Calculated properties

Cu2SiS3 in Cmc2_1, substitutional tin on the copper site, 1/12 substitution by MACE-MPA-0 (machine-learned potential) => ΔE_sub 1.4 eV
cadmium nickel fluoride (CdNiF4) in Cmmm, (010)-oriented surface, d_slab = 10.4 Å by DFT (PBEsol) => specific surface energy 0.5 J/m²
intermetallic TaNb3Ni8Cu4 in Fmm2 by r2SCAN meta-GGA => cell volume per atom 12 Å³ per atom
scandium zinc oxide (Sc2Zn2O5) in P-3m1 by r2SCAN+D3(BJ)-ATM => electron effective mass 0.48 m0